{"formula": "the reactant complex of the gas-phase protolysis Ta(OH)2I3 + H2O → Ta(OH)3I2 + HI", "case": "singlet", "xc": "ωB97X-D3(BJ)", "distance between the H and I atoms that become bonded in the reaction [Å]": 2.89, "hydrogen-iodine bond order from Mayer analysis for the bond that the reaction forms": 0.00}
{"formula": "TaI5 + PH3 → Ta(PH2)I4 + HI protolysis transition state in the gas phase", "case": "on the singlet potential energy surface", "xc": "ωB97X-D3(BJ)", "length of the forming H–I bond [Å]": 1.64, "forming-bond H-I Mayer BO": 0.82}
{"formula": "SiH2I2 + H2O2 → SiH2IOOH + HI protolysis transition state in the gas phase", "case": "on the singlet potential energy surface", "xc": "ωB97X-D3(BJ)", "length of the forming H–I bond [Å]": 2.02, "forming-bond H-I Mayer BO": 0.42}
{"formula": "the transition state of the gas-phase protolysis TiI4 + CH3C(O)OH → Ti(CH3C(O)O)I3 + HI", "case": "singlet path", "xc": "ωB97X-D3(BJ)", "length of the forming H–I bond [Å]": 1.67, "forming-bond H-I Mayer BO": 0.83}
{"formula": "TS of the protolysis MoI4(g) + (CH3)2NNH2(g) → Mo(CH3N(CH3)NH)I3(g) + HI(g)", "case": "along the triplet reaction coordinate", "xc": "ωB97X-D3(BJ)", "length of the forming H–I bond [Å]": 2.11, "forming-bond H-I Mayer BO": 0.51}